{"formula": "Fe2IrPt9", "sg": "P4/mmm", "xc": "r2SCAN", "calculated bandgap [eV]": 0.0}
{"formula": "PtAgSb", "sg": "F-43m", "xc": "HSE06", "calculated bandgap [eV]": 0.0}